r²SCAN gives Sn₂SiGe₂ in R3m a mean atomic volume of 27 Å³/atom.

GFN1-xTB (tight binding) predicts that Sn₄Ge₃Si₃ in Imm2 (biaxial ε∥ = -3%, (001) plane) has a mean atomic volume of 26 Å³/atom.